DFT results

the gas-phase reaction GeCl2(PMe3) → GeCl2 + PMe3 was studied in a collision-limit estimate on r2SCAN-D4//PBE0-D3(BJ) (remark: not checked against measurements), where its log10 of an upper bound on the high-pressure rate constant in s⁻¹ at 200 °C equals 5.2, its log10 of an upper bound on the high-pressure rate constant in s⁻¹ at 300 °C equals 7.4 and its log10 of an upper bound on the high-pressure rate constant in s⁻¹ at 400 °C equals 9.0.
Within a collision-limit estimate on CCSD(T)//PBE0-D3(BJ), the gas-phase reaction WOF4(thf) → WOF4 + THF (thf: tetrahydrofuran) (remark: not checked against measurements) is found to have a log10 of an upper bound on the high-pressure rate constant in s⁻¹ at 200 °C of 6.7, a log10 of an upper bound on the high-pressure rate constant in s⁻¹ at 300 °C of 8.7 and a log10 of an upper bound on the high-pressure rate constant in s⁻¹ at 400 °C of 10.1.
the gas-phase reaction Zr(NH2)3(NMe2) → Zr(NH2)3 + NMe2 was studied in a collision-limit estimate on PBE0-D3(BJ) (remark: not checked against measurements), where its log10 of an upper bound on the high-pressure rate constant in s⁻¹ at 200 °C equals -19.3, its log10 of an upper bound on the high-pressure rate constant in s⁻¹ at 300 °C equals -12.7 and its log10 of an upper bound on the high-pressure rate constant in s⁻¹ at 400 °C equals -8.0.
Within a collision-limit estimate on ωB97M-V//PBE0-D3(BJ), the gas-phase reaction LaCl3(NHMe2) → LaCl3 + HNMe2 (remark: not checked against measurements) is found to have a log10 of an upper bound on the high-pressure rate constant in s⁻¹ at 200 °C of 3.5, a log10 of an upper bound on the high-pressure rate constant in s⁻¹ at 300 °C of 6.1 and a log10 of an upper bound on the high-pressure rate constant in s⁻¹ at 400 °C of 8.0.
the gas-phase reaction SnMe(OH)3 → Sn(OH)3 + Me was studied in a collision-limit estimate on PBE0-D3(BJ) (remark: not checked against measurements), where its log10 of an upper bound on the high-pressure rate constant in s⁻¹ at 200 °C equals -12.2, its log10 of an upper bound on the high-pressure rate constant in s⁻¹ at 300 °C equals -6.9 and its log10 of an upper bound on the high-pressure rate constant in s⁻¹ at 400 °C equals -3.1.
the gas-phase reaction MgCl(NiPr2) → MgCl + NiPr2 was studied in a collision-limit estimate on CCSD(T)//PBE0-D3(BJ) (remark: not checked against measurements), where its log10 of an upper bound on the high-pressure rate constant in s⁻¹ at 200 °C equals -15.3, its log10 of an upper bound on the high-pressure rate constant in s⁻¹ at 300 °C equals -9.4 and its log10 of an upper bound on the high-pressure rate constant in s⁻¹ at 400 °C equals -5.2.
the gas-phase reaction BMe2(OH) → BMe2 + OH was studied in a collision-limit estimate on ωB97M-V//PBE0-D3(BJ) (remark: not checked against measurements), where its log10 of an upper bound on the high-pressure rate constant in s⁻¹ at 200 °C equals -50.5, its log10 of an upper bound on the high-pressure rate constant in s⁻¹ at 300 °C equals -38.4 and its log10 of an upper bound on the high-pressure rate constant in s⁻¹ at 400 °C equals -29.9.
Within a collision-limit estimate on ωB97M(2)//PBE0-D3(BJ), the gas-phase reaction TeMe(OH) → TeMe + OH (remark: not checked against measurements; spin-orbit coupling is treated only roughly) is found to have a log10 of an upper bound on the high-pressure rate constant in s⁻¹ at 200 °C of -12.3, a log10 of an upper bound on the high-pressure rate constant in s⁻¹ at 300 °C of -7.2 and a log10 of an upper bound on the high-pressure rate constant in s⁻¹ at 400 °C of -3.7.
Within a collision-limit estimate on CCSD(T)//PBE0-D3(BJ), the gas-phase reaction WOCl4(PMe3) → WOCl4 + PMe3 (remark: not checked against measurements) is found to have a log10 of an upper bound on the high-pressure rate constant in s⁻¹ at 200 °C of 6.7, a log10 of an upper bound on the high-pressure rate constant in s⁻¹ at 300 °C of 8.7 and a log10 of an upper bound on the high-pressure rate constant in s⁻¹ at 400 °C of 10.1.
the gas-phase reaction GeMe3(iPr) → GeMe3 + iPr was studied in a collision-limit estimate on ωB97M(2)//PBE0-D3(BJ) (remark: not checked against measurements), where its log10 of an upper bound on the high-pressure rate constant in s⁻¹ at 200 °C equals -15.1, its log10 of an upper bound on the high-pressure rate constant in s⁻¹ at 300 °C equals -9.0 and its log10 of an upper bound on the high-pressure rate constant in s⁻¹ at 400 °C equals -4.7.
the gas-phase reaction AlMe2(NEtMe) → AlMe2 + NEtMe was studied in a collision-limit estimate on ωB97M-V//PBE0-D3(BJ) (remark: not checked against measurements), where its log10 of an upper bound on the high-pressure rate constant in s⁻¹ at 200 °C equals -24.8, its log10 of an upper bound on the high-pressure rate constant in s⁻¹ at 300 °C equals -17.1 and its log10 of an upper bound on the high-pressure rate constant in s⁻¹ at 400 °C equals -11.7.
the gas-phase reaction SnHEt3 → SnEt3 + H was studied in a collision-limit estimate on PBE0-D3(BJ) (remark: not checked against measurements), where its log10 of an upper bound on the high-pressure rate constant in s⁻¹ at 200 °C equals -17.3, its log10 of an upper bound on the high-pressure rate constant in s⁻¹ at 300 °C equals -11.4 and its log10 of an upper bound on the high-pressure rate constant in s⁻¹ at 400 °C equals -7.3.
Within a collision-limit estimate on r2SCAN-D4//PBE0-D3(BJ), the gas-phase reaction Ga(NHtBu)3 → Ga(NHtBu)2 + NHtBu (remark: not checked against measurements) is found to have a log10 of an upper bound on the high-pressure rate constant in s⁻¹ at 200 °C of -13.5, a log10 of an upper bound on the high-pressure rate constant in s⁻¹ at 300 °C of -7.5 and a log10 of an upper bound on the high-pressure rate constant in s⁻¹ at 400 °C of -3.3.
Within a collision-limit estimate on PBE0-D3(BJ), the gas-phase reaction InMe2Br → InMe2 + Br (remark: not checked against measurements) is found to have a log10 of an upper bound on the high-pressure rate constant in s⁻¹ at 200 °C of -23.6, a log10 of an upper bound on the high-pressure rate constant in s⁻¹ at 300 °C of -16.6 and a log10 of an upper bound on the high-pressure rate constant in s⁻¹ at 400 °C of -11.6.
the gas-phase reaction Ag(hfac)(py) → Ag(hfac) + pyridine (hfac: hexafluoroacetylacetonato, py: pyridine) was studied in a collision-limit estimate on CCSD(T)//PBE0-D3(BJ) (remark: not checked against measurements), where its log10 of an upper bound on the high-pressure rate constant in s⁻¹ at 200 °C equals 4.7, its log10 of an upper bound on the high-pressure rate constant in s⁻¹ at 300 °C equals 7.2 and its log10 of an upper bound on the high-pressure rate constant in s⁻¹ at 400 °C equals 8.9.
Within a collision-limit estimate on CCSD(T)//PBE0-D3(BJ), the gas-phase reaction Hf(CF3)Cl3 → HfCl3 + CF3 (remark: not checked against measurements) is found to have a log10 of an upper bound on the high-pressure rate constant in s⁻¹ at 200 °C of -14.0, a log10 of an upper bound on the high-pressure rate constant in s⁻¹ at 300 °C of -8.3 and a log10 of an upper bound on the high-pressure rate constant in s⁻¹ at 400 °C of -4.3.
Within a collision-limit estimate on CCSD(T)//PBE0-D3(BJ), the gas-phase reaction NbCl4(NEt2) → NbCl4 + NEt2 (remark: not checked against measurements) is found to have a log10 of an upper bound on the high-pressure rate constant in s⁻¹ at 200 °C of -8.6, a log10 of an upper bound on the high-pressure rate constant in s⁻¹ at 300 °C of -3.7 and a log10 of an upper bound on the high-pressure rate constant in s⁻¹ at 400 °C of -0.2.
the gas-phase reaction CrCp(CO)2(NO) → CrCp(CO)(NO) + CO was studied in a collision-limit estimate on ωB97M(2)//PBE0-D3(BJ) (remark: not checked against measurements; far from the other functionals; a ground state's spin is unsure), where its log10 of an upper bound on the high-pressure rate constant in s⁻¹ at 200 °C equals -14.7, its log10 of an upper bound on the high-pressure rate constant in s⁻¹ at 300 °C equals -8.8 and its log10 of an upper bound on the high-pressure rate constant in s⁻¹ at 400 °C equals -4.7.
the gas-phase reaction SnH(NMe2)3 → SnH(NMe2)2 + NMe2 was studied in a collision-limit estimate on ωB97M(2)//PBE0-D3(BJ) (remark: not checked against measurements), where its log10 of an upper bound on the high-pressure rate constant in s⁻¹ at 200 °C equals -7.8, its log10 of an upper bound on the high-pressure rate constant in s⁻¹ at 300 °C equals -2.9 and its log10 of an upper bound on the high-pressure rate constant in s⁻¹ at 400 °C equals 0.6.
Within a collision-limit estimate on ωB97M(2)//PBE0-D3(BJ), the gas-phase reaction Be(OiPr)2 → Be(OiPr) + OiPr (remark: not checked against measurements) is found to have a log10 of an upper bound on the high-pressure rate constant in s⁻¹ at 200 °C of -37.2, a log10 of an upper bound on the high-pressure rate constant in s⁻¹ at 300 °C of -27.3 and a log10 of an upper bound on the high-pressure rate constant in s⁻¹ at 400 °C of -20.3.
Within a collision-limit estimate on PBE0-D3(BJ), the gas-phase reaction InCl3(NHMe2) → InCl3 + HNMe2 (remark: not checked against measurements) is found to have a log10 of an upper bound on the high-pressure rate constant in s⁻¹ at 200 °C of 2.7, a log10 of an upper bound on the high-pressure rate constant in s⁻¹ at 300 °C of 5.4 and a log10 of an upper bound on the high-pressure rate constant in s⁻¹ at 400 °C of 7.3.
Within a collision-limit estimate on ωB97M-V//PBE0-D3(BJ), the gas-phase reaction CrCl3 → CrCl2 + Cl (remark: not checked against measurements) is found to have a log10 of an upper bound on the high-pressure rate constant in s⁻¹ at 200 °C of -13.6, a log10 of an upper bound on the high-pressure rate constant in s⁻¹ at 300 °C of -8.3 and a log10 of an upper bound on the high-pressure rate constant in s⁻¹ at 400 °C of -4.6.
Within a collision-limit estimate on PBE0-D3(BJ), the gas-phase reaction AlCl2(NH2) → AlCl(NH2) + Cl (remark: not checked against measurements) is found to have a log10 of an upper bound on the high-pressure rate constant in s⁻¹ at 200 °C of -36.1, a log10 of an upper bound on the high-pressure rate constant in s⁻¹ at 300 °C of -26.9 and a log10 of an upper bound on the high-pressure rate constant in s⁻¹ at 400 °C of -20.4.
the gas-phase reaction [AlH2Me]2 → 2 AlH2Me was studied in a collision-limit estimate on PBE0-D3(BJ) (remark: not checked against measurements), where its log10 of an upper bound on the high-pressure rate constant in s⁻¹ at 200 °C equals 0.9, its log10 of an upper bound on the high-pressure rate constant in s⁻¹ at 300 °C equals 3.8 and its log10 of an upper bound on the high-pressure rate constant in s⁻¹ at 400 °C equals 5.9.
Within a collision-limit estimate on PBE0-D3(BJ), the gas-phase reaction In(hfac) → In + hfac (hfac: hexafluoroacetylacetonato) (remark: not checked against measurements; spin-orbit coupling is treated only roughly) is found to have a log10 of an upper bound on the high-pressure rate constant in s⁻¹ at 200 °C of -27.5, a log10 of an upper bound on the high-pressure rate constant in s⁻¹ at 300 °C of -19.7 and a log10 of an upper bound on the high-pressure rate constant in s⁻¹ at 400 °C of -14.2.
Within a collision-limit estimate on r2SCAN-D4//PBE0-D3(BJ), the gas-phase reaction Y(acac)3 → Y(acac)2 + acac (acac: acetylacetonato) (remark: not checked against measurements; the functionals disagree widely) is found to have a log10 of an upper bound on the high-pressure rate constant in s⁻¹ at 200 °C of -31.1, a log10 of an upper bound on the high-pressure rate constant in s⁻¹ at 300 °C of -22.0 and a log10 of an upper bound on the high-pressure rate constant in s⁻¹ at 400 °C of -15.6.
Within a collision-limit estimate on ωB97M(2)//PBE0-D3(BJ), the gas-phase reaction InMe(NMe2)2 → InMe(NMe2) + NMe2 (remark: not checked against measurements) is found to have a log10 of an upper bound on the high-pressure rate constant in s⁻¹ at 200 °C of -8.2, a log10 of an upper bound on the high-pressure rate constant in s⁻¹ at 300 °C of -3.4 and a log10 of an upper bound on the high-pressure rate constant in s⁻¹ at 400 °C of 0.0.
Within a collision-limit estimate on PBE0-D3(BJ), the gas-phase reaction Cu(acnac)2 → Cu(acnac) + acnac (acnac: 4-methylamino-3-penten-2-onato) (remark: not checked against measurements) is found to have a log10 of an upper bound on the high-pressure rate constant in s⁻¹ at 200 °C of -10.4, a log10 of an upper bound on the high-pressure rate constant in s⁻¹ at 300 °C of -5.0 and a log10 of an upper bound on the high-pressure rate constant in s⁻¹ at 400 °C of -1.2.
the gas-phase reaction AlMeCl2(AsH3) → AlMeCl2 + AsH3 was studied in a collision-limit estimate on ωB97M(2)//PBE0-D3(BJ) (remark: not checked against measurements; at the collision or kT/h limit), where its log10 of an upper bound on the high-pressure rate constant in s⁻¹ at 400 °C equals 13.1.
the gas-phase reaction BCl2(StBu) → BCl2 + StBu was studied in a collision-limit estimate on ωB97M(2)//PBE0-D3(BJ) (remark: not checked against measurements), where its log10 of an upper bound on the high-pressure rate constant in s⁻¹ at 200 °C equals -28.1, its log10 of an upper bound on the high-pressure rate constant in s⁻¹ at 300 °C equals -19.8 and its log10 of an upper bound on the high-pressure rate constant in s⁻¹ at 400 °C equals -13.9.
the gas-phase reaction [La(OiPr)3]2 → 2 La(OiPr)3 was studied in a collision-limit estimate on PBE0-D3(BJ) (remark: not checked against measurements), where its log10 of an upper bound on the high-pressure rate constant in s⁻¹ at 200 °C equals -2.3, its log10 of an upper bound on the high-pressure rate constant in s⁻¹ at 300 °C equals 2.0 and its log10 of an upper bound on the high-pressure rate constant in s⁻¹ at 400 °C equals 5.0.
the gas-phase reaction HfF4(OH2) → HfF4 + H2O was studied in a collision-limit estimate on ωB97M(2)//PBE0-D3(BJ) (remark: not checked against measurements), where its log10 of an upper bound on the high-pressure rate constant in s⁻¹ at 200 °C equals 8.1, its log10 of an upper bound on the high-pressure rate constant in s⁻¹ at 300 °C equals 9.5 and its log10 of an upper bound on the high-pressure rate constant in s⁻¹ at 400 °C equals 10.4.